Crystal & Method & Remark & Result \\
\hline
CH3C(C)CCH3 adsorbed on Ru(0001) & r²SCAN+rVV10//rev-vdW-DF2 & the same calculation in rev-vdW-DF2 missed its lab check & formation energy (against CH4(g) and H2(g)) 3.78 eV \\
Mo(110) with adsorbed SiHBr2 & rev-vdW-DF2 & this method missed its lab check; some starts fell apart, so it may be short-lived & formation energy (against HBr(g), SiH4(g) and H2(g)) -3.57 eV \\